Simulation summary

crystal; theory; remark; result
reaction Ir(Cp)* + O* → Ir(cyclo[CCHCHCHCH])* + OH* on Ir(211); harmonic transition-state theory on RPBE//rev-vdW-DF2; an adsorbate's ring lies on the surface, and has nearly left its metal; log10 of the reverse rate coefficient in s⁻¹ per surface site at 300 °C, for unit coverages of the reacting species 5.5
reaction SiH₃N(C(CH₃)(NCH(CH₃)₂))(CH(CH₃)₂)* → SiH₂N(C(CH₃)(NCH(CH₃)₂))(CH(CH₃)₂)* + H* on Ni/Si-terminated NiSi(010) (axes b < a < c); harmonic transition-state theory on rev-vdW-DF2; this method missed its lab check on barriers; "log10 of the reverse rate coefficient in s⁻¹ per surface site at 300 °C, for unit coverages of the reacting species 6.0; log10 of the reaction probability per incident gas molecule at 300 °C 0.0"